Simulation summary

formula; space group; case; theory; remark; potential energy over the perfect crystal's (at the trajectory's highest frame) [eV]
GaN; P6_3mc; Ga PKA, WZ, PKA coordinated by 4 N, 192 atoms, 0 K, [-0.73 1 -0.27 -0.28] recoil, 43° to a PKA→bonded neighbor vector, impact parameter b = 1.0 Å for N 3.6 Å downrange, single run, E_PKA = 61.6 eV; PBEsol on r2SCAN geometries; not checked against measurements; 43.85
WSe2; -; W PKA, 2H, struck atom bonded to 6 Se, 150-atom supercell, T = 0 K, r2SCAN+rVV10 lattice, kick direction near 3° off [10-10], 65° from pointing at a bonded neighbour, straight-line path 1.5 Å from the W atom 2.9 Å in front, one run after a 29.7 eV kick; PBEsol on r2SCAN geometries; not checked against measurements; 23.66